Fr4TlBr5(1 0 0) surface in I4, thickness t = 11.3 Å by r²SCAN -> surface energy per unit area 0.1 J/m2